## tetragonal lithium thiogallate (LiGaS2) (I-42d)
rev-vdW-DF2 results
lowest zone-center optical phonon frequency (negative if imaginary): 100.2 cm^-1

## Cr2Ga (I4/mmm)
hybrid DFT (HSE06) results
lowest zone-center optical phonon frequency (negative if imaginary): 212.7 cm^-1

## orthorhombic sodium peroxide (NaO) (Cmce)
DFT (PBEsol) results
lowest zone-center optical phonon frequency (negative if imaginary): 124.9 cm^-1
average ε∞: 2.469
long-wavelength refractive index n∞ averaged over polarisation directions: 1.571

## rhombohedral Hg3CdTe4 (R3m), at 1.5 GPa
PET-MAD-S 1.6 (machine-learned potential) results
lowest zone-center optical phonon frequency (negative if imaginary): 13.71 cm^-1

## orthorhombic Ga2Al2As3Bi (Cmm2)
GFN1-xTB (tight binding) results
lowest zone-center optical phonon frequency (negative if imaginary): 30.95 cm^-1

## AlNbO4 (P2/c)
MACE-MPA-0+D3(BJ) (machine-learned potential) results
lowest zone-center optical phonon frequency (negative if imaginary): 143.1 cm^-1

## cubic FeBaO3
BLYP results
lowest zone-center optical phonon frequency (negative if imaginary): -49.35 cm^-1

## AuBiOS (Cmme)
DFT (PBEsol) results
lowest zone-center optical phonon frequency (negative if imaginary): 13.67 cm^-1